Simulation summary

1. CsLuO2 (R-3m): PBEsol lowest ω_opt(Γ) (< 0 if imaginary) 49.41 cm⁻¹
2. Ti4C2AsSe (P-6m2): PET-MAD-S 1.6 (machine-learned potential) lowest ω_opt(Γ) (< 0 if imaginary) 131.5 cm⁻¹
3. SnMgS2 (I-42d): PET-MAD-S 1.6 (machine-learned potential) lowest ω_opt(Γ) (< 0 if imaginary) -69.51 cm⁻¹
4. Cu2Pb2PBi3 (C2): PET-MAD-S 1.6 (machine-learned potential) lowest ω_opt(Γ) (< 0 if imaginary) 26.15 cm⁻¹
5. W3CoNi4 (P4/mmm): PET-OMat-S (machine-learned potential) lowest ω_opt(Γ) (< 0 if imaginary) 64.20 cm⁻¹
6. Al2Ga2SSe5 (P-3m1): BEEF-vdW lowest ω_opt(Γ) (< 0 if imaginary) -182.0 cm⁻¹
7. FeNi5 (P-62m): r2SCAN lowest ω_opt(Γ) (< 0 if imaginary) 151.2 cm⁻¹
8. CdCN2 (P63/mmc): PET-OMat-S (machine-learned potential) lowest ω_opt(Γ) (< 0 if imaginary) 44.88 cm⁻¹
9. Sc6SiTe4S (C2/m): HSE06 lowest ω_opt(Γ) (< 0 if imaginary) 62.89 cm⁻¹
10. C2Cl16Si6 (P-1), under 4.5 GPa: HSE06+D3(BJ) lowest ω_opt(Γ) (< 0 if imaginary) 40.95 cm⁻¹
11. MgHfNi4 (F-43m): PBEsol lowest ω_opt(Γ) (< 0 if imaginary) 114.6 cm⁻¹
12. Sc3BiN2 (P63/mmc): PET-OMat-S (machine-learned potential) lowest ω_opt(Γ) (< 0 if imaginary) 39.56 cm⁻¹
13. In6AsS4 (Cmcm): SevenNet-l3i5 (machine-learned potential) lowest ω_opt(Γ) (< 0 if imaginary) 21.48 cm⁻¹
14. AgCu2Sn4 (R-3m): PET-OMat-S (machine-learned potential) lowest ω_opt(Γ) (< 0 if imaginary) 47.84 cm⁻¹
15. Ba4Sn2SO7 (C2/m): PBEsol lowest ω_opt(Γ) (< 0 if imaginary) 40.02 cm⁻¹
16. Ta2VRu3 (P6_3/mmc): MACE-MPA-0 (machine-learned potential) lowest ω_opt(Γ) (< 0 if imaginary) -58.99 cm⁻¹
17. C28H16S2 (P2_1/c): PET-OMAD-S+D3(BJ) (machine-learned potential) lowest ω_opt(Γ) (< 0 if imaginary) 23.95 cm⁻¹
18. W5S6 (P-31c): SevenNet-l3i5 (machine-learned potential) lowest ω_opt(Γ) (< 0 if imaginary) -83.23 cm⁻¹
19. TaWNiAl (F-43m): PBEsol lowest ω_opt(Γ) (< 0 if imaginary) 157.2 cm⁻¹
20. IrCu4Al2 (R-3m): SevenNet-0 (machine-learned potential) lowest ω_opt(Γ) (< 0 if imaginary) 38.43 cm⁻¹
21. FeGe2SeTe2 (C2/m): MACE-MPA-0 (machine-learned potential) lowest ω_opt(Γ) (< 0 if imaginary) -120.9 cm⁻¹
22. Co2CuAl4 (C2/m): PET-OMat-S (machine-learned potential) lowest ω_opt(Γ) (< 0 if imaginary) 121.1 cm⁻¹
23. Li3ClI2 (Imm2): MACE-MPA-0 (machine-learned potential) lowest ω_opt(Γ) (< 0 if imaginary) 48.19 cm⁻¹
24. Pt2ZnGe2 (P-3m1): PET-OMat-S (machine-learned potential) lowest ω_opt(Γ) (< 0 if imaginary) 56.64 cm⁻¹